DFT results

Compound & Space group & System & Functional & Result \\
\hline
GeSc$_2$Se$_2$Te$_2$ & I-4m2 & -0.8% biaxial strain in the (001) plane & SevenNet-l3i5 (machine-learned potential) & energy relative to the unstrained cell 1.354 meV/atom; mean in-plane stress, positive in tension -1.044 GPa \\
Sn$_4$Ni$_3$ & C2/m & -0.5% uniaxial strain along [001] & MACE-MPA-0 (machine-learned potential) & energy relative to the unstrained cell 0.155 meV/atom; uniaxial stress, positive in tension -0.549 GPa \\